DFT results

r2SCAN+rVV10 run on W(110) surface, no adsorbates or surface termination groups, reaction MoO2Cl2 → MoOCl2* + O* (dissociative adsorption), 1.13 nm² cell (remark: not checked against measurements) finished: reaction energy (from the separated reactants to the product) = -5.43 eV
ωB97M-V//ωB97X-D3(BJ) run on Cl atom loss from gaseous AlCl₂(NCO) to form AlCl(NCO) (remark: not checked against measurements) finished: bond dissociation energy at 0 K = 5.10 eV
r2SCAN-D4//PBE0-D3(BJ) run on gas-phase reaction Sr(OEt)2 → Sr(OEt) + OEt (remark: not checked against measurements) finished: bond dissociation enthalpy at 298 K = 358.2 kJ/mol
r2SCAN+rVV10//rev-vdW-DF2 run on N adlayer on the Si-terminated TaSi₂(101̄2) surface, 1.53 nm² cell (remark: not checked against measurements; the surface itself rearranges; may be far too high, as forms that rebuild the surface were set aside) finished: mean formation energy per adsorbate (16.4 per nm², against N2(g)) = -0.88 eV